DFT results

compound	space group	case	theory	surface energy [J/m²]
(100) O3 Sr1 surface	Aea2	17.6 Å thick film	DFT-HSE06	0.5
CaAgCuSi2	I-4m2	(100) surface, 4.1 Å film	DFT-PBEsol	1.2